Simulation summary

We ran GGA-PBEsol on the band of the Si-H stretch of SiH bonded to four Si (one mode per cell) at the reacting site after the step SiH4(g) → SiH3* + H* (at an adatom and the nearest rest atom (bare Si and bare Si)) on clean Si(111)-2×2 with adatoms (1.5 nm² cell) (remark: not checked against measurements; the product may have lower forms) and found that its IR intensity per cell with the field normal to the surface is 44 km/mol.
When an O atom (bonded to 4 In; 3.59 Å from the defect) at an O vacancy (charge 0; the missing O was bonded to 2 In and 1 Zn; nearest metals In at 1.6 Å, In at 1.9 Å, Zn at 3.4 Å, Zn at 3.4 Å and Zn at 3.5 Å) in low-density amorphous InGaZnO4 (5.53 g/cm³) is calculated with r2SCAN meta-GGA (remark: not checked against measurements; a learned potential made the glass; with the core hole its sign may differ), the initial-state ΔBE(O 1s) vs. the O mean in the defect-free film is -0.11 eV and the initial-state ΔBE(O 1s) vs. the same atom without the defect is -0.02 eV.
We ran LC-ωPBE-D3(BJ)/SMD//B3LYP-D4 on Si-O cleavage by aqueous HF/H3PO4 in a Si(OH)2F-OSi(OH)3 cluster representing SiO2 (3 further explicit waters, etchant at 1 mol/L, its parts already together, associative path) (remark: this method missed its lab check; in ωB97M-V/SMD it lies below a neighboring minimum, so is no barrier from that side) and found that its Gibbs free energy of TS3 (Si-O bond cleavage) relative to the separated reactants at 25 °C is 44.1 kJ mol⁻¹.
When an O atom (in C2HO3Ru; bonded to H and Ru; accepting an H bond from O) of the adsorbed product of the step O-Ru(C5H5)(CO)2* + H2O → O-Ru(OH)(CO)2* + CpH (earlier: RuCpEt(CO)2 binds at O-H and loses Et as C2H6) on SiO2(101) (α-cristobalite, single SiOH: 4.9 nm⁻²) (coverage 0.61 per nm²) is calculated with HSE06 ΔSCF on r2SCAN+rVV10 geometries (remark: not checked against measurements; the product may have lower forms), the XPS chemical shift of O 1s vs. O bonded to 2 H in H2O(g) is -2.22 eV.
We ran rev-vdW-DF2 on the reaction dmbd* + O* → CH3C(CH)C(CH2)CH3* + OH* on Ru(0001) (dmbd: 2,3-dimethylbutadiene) (remark: this method missed its lab check) and found that its reaction barrier referenced to the separately adsorbed reactants is 1.32 eV.
We ran DD-PBE0 on the Cl_O defect in a-In-Ga-Zn-O with a cation ratio of In:Ga:Zn = 2:1:2 (at an O site originally bonded to Zn at 2.01 Å, In at 2.08 Å, In at 2.19 Å, In at 2.24 Å, Fermi level at the conduction band minimum, against ½Cl2 and ½O2) (remark: a learned potential made the glass; not checked against measurements; one site in one model; the ion has left its site, so it's more like an interstitial near a neutral vacancy) and found that its defect formation energy, q = -1 is 2.73 eV.
We ran harmonic transition-state theory on rev-vdW-DF2 on the elementary step CH3O* + * → HCHO* + H* on tetragonal WSi2(112) with Si termination (remark: this method missed its lab check on barriers) and found that its base-10 logarithm of the forward reaction rate constant in s⁻¹ at 200 °C is -4.5, its base-10 logarithm of the forward reaction rate constant in s⁻¹ at 300 °C is -1.5, its base-10 logarithm of the forward reaction rate constant in s⁻¹ at 400 °C is 0.6 and its log₁₀(k_−1/s⁻¹), reverse step, per site with θ = 1 for each reacting adsorbate, T = 300 °C is 1.3.
We ran r2SCAN-D4//ωB97X-D3(BJ) on an intermediate of the gas-phase ligand exchange Nb(CH3O)5 + AlH3 → NbH(CH3O)4 + AlH2(CH3O) (singlet, with both the old and the new bonds) (remark: not checked against measurements) and found that its relative enthalpy at 298 K (vs. separated reactants) is -171.0 kJ mol⁻¹.
We ran HSE06 hybrid DFT on O_{N} in BN in F-43m, #216 (charge 0, spin 1/2, about Td symmetry, nucleus: N with 4 B at 1.56 Å, 2.92 Å from the atom with the most spin, mean of 24 alike) (remark: this charge is never the stable one; may not be the lowest state of this charge; not fully relaxed; the cell is far too small for this state) and found that its smallest-magnitude principal value of the ¹⁴N hyperfine tensor is 1.54 MHz, its ¹⁴N principal hyperfine coupling constant (middle by magnitude) is 1.65 MHz, its principal ¹⁴N hyperfine coupling constant of largest magnitude is 1.66 MHz and its part of the ¹⁴N hyperfine constant a_iso due to core-electron spin polarization is 0.14 MHz.
When I substituting for one Rh atom at a depth of 1.8 Å in Rh(100) is calculated with rev-vdW-DF2 (remark: metastable, as the impurity lies over 1 eV lower away from the site), the I height above the topmost atoms of the clean surface is -1.17 Å, the I displacement from the ideal lattice site is 0.66 Å, the closest iodine–rhodium contact distance is 2.54 Å, the atoms-in-molecules (AIM) charge of iodine is 0.41 e and the maximum host-atom displacement is 0.32 Å.
We ran r2SCAN meta-GGA on interstitial B at the metastable form of the coincidence interface of RuAl(110) with O-terminated α-quartz SiO2(0001) (one solute atom per 1.26 nm², matched at 10:6 surface cells, rotated by 0°, SiO2 strained by 1.1% and -1%) (remark: not checked against measurements; an idealized interface, with no sites tried inside the SiO2; the partner has distorted; the clean interface may be only metastable; may not be fully relaxed; the host has moments that may be an artifact; the interface was relaxed in a higher electronic state) and found that its most negative segregation energy from an interstitial site in bulk RuAl (negative if segregation is favoured) is -1.59 eV.
When interstitial O in HfZrO4 in Pc (polar orthorhombic phase, Hf and Zr in alternate (001) planes, charge -1, spin 1/2, about C1 symmetry, nucleus: O with 2 Hf at 2.02 to 2.10 Å and 1 Zr at 2.24 Å, 3.92 Å from the atom with the most spin) is calculated with r2SCAN on HSE06 geometries (remark: this charge is never the stable one; in a test radical the isotropic part was over 25% off the all-electron value), the Fermi contact hyperfine coupling a_iso of ¹⁷O is -3.33 MHz and the uniaxial hyperfine constant b of the oxygen-17 nucleus (A∥ = a + 2b) is -3.92 MHz.
When an O vacancy near the interface of amorphous Al2O3 on amorphous InGa3Zn2O8 (0.3 Å into the amorphous InGa3Zn2O8 from interface 1, total charge 0, reaction: the O vacancy + H2 → 2 H on its cations) is calculated with HSE06 + transition-state theory with a kT/h prefactor (remark: one path at one site in one model; the products have a lower arrangement; not checked against measurements), the zero-point-corrected log10 of the reverse reaction rate in s⁻¹ at 125 °C is 4.2 and the zero-point-corrected log10 of the reverse reaction rate in s⁻¹ at 400 °C is 8.0.
When a Cl atom (bonded to Al and 2 Ni of the surface) of reacted MoOCl4 (split into Cl3MoO (on Al and Ni) and Cl (on Al and Ni)) on bare NiAl(110) surface (coverage 1.08 per nm²) is calculated with r2SCAN+rVV10 (remark: other products may be lower), the length of the Cl-Al bond to the substrate is 2.30 Å, the closest Cl–Ni contact distance to the surface is 2.43 Å, the length of the longest bond from chlorine to surface nickel is 2.44 Å and the height h above the top non-H atom of the adsorbate-free slab is 1.7 Å.
When the H3PO4-assisted Si-O hydrolysis step in aqueous etching of SiO2 (modeled by the SiF3-OSiH3 cluster) (3 further explicit waters, etchant at 1 mol/L, associative path) is calculated with ωB97M-V/C-PCM//B3LYP-D4 (remark: this method missed its lab check; the change with temperature is unreliable), the log10 of the Eyring rate constant per bond (s⁻¹) at 80 °C and 1 M etchant is 3.5 and the log10 of the Eyring rate constant per bond (s⁻¹) at 160 °C and 1 M etchant is 3.4.
We ran rev-vdW-DF2 on an ordered monolayer of the alcohol C12H26O (R-OH → RO* + H*, R = dodecyl, H* on a surface anion) on clean α-Al2O3(0001) surface (3.41 molecules per nm², 2 per cell) (remark: this kind of calculation missed its lab check) and found that its SAM thickness (uncoated surface's top atom to molecules' top atom, H atoms excluded) is 10.9 Å.
When dicobalt hexacarbonyl tert-butylacetylene adsorbed on Mo(110), with half a layer of O in threefold hollows (2×1) (coverage 0.55 per nm², intact) is calculated with vdW-DF2 (remark: not checked against measurements; at best metastable, as a reacted form is lower in r2SCAN+rVV10), the Ead (negative values indicate attraction to the surface) is -0.19 eV.
When gaseous CrOBr3⁺ (singlet, cation of: tribromooxochromium) is calculated with PBE0-D3(BJ)//ωB97X-D3(BJ) (remark: a ground state's spin is unsure), the triplet energy relative to the singlet (without ZPE) is 0.52 eV.
When the gas-phase reaction Rh(EtCp)(C2H4)2 + H2 → RhH(C2H4)2 + EtCpH is calculated with ωB97M-V//PBE0-D3(BJ) (remark: not checked against measurements; oxidative addition wasn't searched), the single-step enthalpy of the transition state relative to separated reactants at 298 K is 175.9 kJ mol⁻¹, the Gibbs free energy of activation at 298 K and 1 bar (one step, relative to separated reactants) is 208 kJ mol⁻¹, the Gibbs free energy of activation at 500 K and 1 bar (one step, relative to separated reactants) is 232 kJ mol⁻¹ and the Gibbs free energy of activation at 700 K and 1 bar (one step, relative to separated reactants) is 257 kJ mol⁻¹.
When transfer of one H atom from adsorbed cyclo[CH(SiH3)CHCHCHCH] to the surface, giving cyclo[CH(SiH2)CHCHCHCH]*, on the silicon-terminated (110) facet of Mo3Si is calculated with harmonic transition-state theory on RPBE//rev-vdW-DF2, the base-10 logarithm of the forward reaction rate constant in s⁻¹ at 200 °C is 11.2, the base-10 logarithm of the forward reaction rate constant in s⁻¹ at 300 °C is 11.6, the base-10 logarithm of the forward reaction rate constant in s⁻¹ at 400 °C is 11.9 and the log10 of the reactive sticking coefficient at 300 °C is -2.1.
When gaseous Fe(OH) (name: hydroxoiron) is calculated with B2GP-PLYP-D3(BJ)//ωB97X-D3(BJ) (remark: not checked against measurements; a ground state's spin is unsure), the vertical IP is 7.70 eV, the IP_ad is 7.60 eV, the vertical electron affinity EA_v is 1.01 eV and the EA_ad is 1.09 eV.
We ran HSE06+rVV10 on r2SCAN+rVV10 geometries on a single Ni atom on unsupported monolayer hexagonal BN with one B vacancy at 4% equibiaxial tensile strain (remark: not checked against measurements; assumes that the spin changes freely; leaving the opening costs more) and found that its energy barrier for passing through the monolayer from the landing site is 0.16 eV.
When Hf3Ni4Ge4 in Immm, #71 (r2SCAN structure, axes a < b < c) is calculated with HSE06 + Boltzmann transport with a constant relaxation time (remark: the same calculation in r2SCAN missed its lab check on Hall coefficients for a constant mean free path; so anisotropic that a polycrystal's value can lie far from the mean), the ordinary low-field Hall coefficient RH for B ∥ a at 295 K (negative for electrons) is 33.6 ×10⁻¹⁰ m³/C, the ordinary Hall coefficient for B ∥ b and ωcτ ≪ 1 at 295 K (RH < 0 for electrons) is 0.369 ×10⁻¹⁰ m³/C, the 295 K low-field ordinary Hall coefficient (B along c, electrons negative, holes positive) is 43.9 ×10⁻¹⁰ m³/C and the low-field ordinary Hall constant at 295 K, averaged over field directions (positive if hole-like) is 25.9 ×10⁻¹⁰ m³/C.
When P-doped Si3Ge (P-4m2, 3.12% of Ge sites substituted, 3.8×10²⁰ cm⁻³) (ordered alloy, periodic array of neutral dopants, at the undoped r2SCAN lattice, no spin-orbit coupling) is calculated with TASK on r2SCAN geometries (remark: not checked against measurements), the ratio of free-electron concentration to dopant concentration is 1.